We ran DLPNO-CCSD(T)/CBS//B3LYP-D4 plus ωB97M-V/SMD solvation on the wet HF etch of the Si-O bond in SiH(CH3)2-OSiH3, a cluster representing a silylated oxide or low-k film (extra explicit waters: 3, etchant: 1 M, mechanism: associative) (remark: this method missed its lab check) and found that its ΔG(separated reactants → reactant complex) at 25 °C is 31.2 kJ mol⁻¹, its free energy of the adduct intermediate relative to the isolated reactants at 25 °C is 95.4 kJ mol⁻¹, its G(TS2) − ΣG(isolated reactants) for Si–O bond breaking with 2 H transfers at 25 °C is 98.8 kJ mol⁻¹ and its relative Gibbs energy of the post-reaction complex (25 °C, separated reactants as zero) is 21.9 kJ mol⁻¹.